Simulation summary

Within r2SCAN meta-GGA, NdCoGa in Pnma is found to have a minimum cobalt–gallium bond distance d_min of 2.49 Å and a minimum neodymium–cobalt bond distance d_min of 2.92 Å.

Ga4Se3 in Pnnm was studied in r2SCAN meta-GGA, where its dNN(Ga–Ga) equals 2.44 Å and its minimum gallium–selenium bond distance d_min equals 2.46 Å.

ordered BaBr1.5Cl0.5 in Pn-3m was studied in r2SCAN+rVV10, where its minimum barium–bromine bond distance d_min equals 3.28 Å and its minimum barium–chlorine bond distance d_min equals 3.28 Å.

Ti2Fe2CoRhAl2 in P-4m2 was studied in r2SCAN meta-GGA, where its minimum titanium–cobalt bond distance d_min equals 2.51 Å, its minimum titanium–iron bond distance d_min equals 2.51 Å, its minimum iron–aluminum bond distance d_min equals 2.52 Å and its minimum rhodium–aluminum bond distance d_min equals 2.54 Å.